Computed values

| Compound | Symmetry | Method | Shear modulus [GPa] | Young's modulus [GPa] | Poisson ratio | Density [g/cm³] | Hydrostatic bulk modulus [GPa] | Universal anisotropy index |
|---|---|---|---|---|---|---|---|---|
| Pr3WO6(BO3) | P63 | r2SCAN | 58.2 | 152 | 0.30 | 6.80 | 130 | 0.02 |
| SrPaCl6 | R-3, #148 | r²SCAN+rVV10 | 8.3 | 21.5 | 0.30 | 3.60 | 18.2 | 2.0 |
| Ba2ZrSeS3 | Immm, #71 | r²SCAN+rVV10 | 29.1 | 75.1 | 0.29 | 4.45 | 59.1 | 0.75 |
| CaMg3Pd4 | P4/mmm, #123 | r2SCAN | 17.7 | 49.9 | 0.40 | 6.54 | 87.1 | 25 |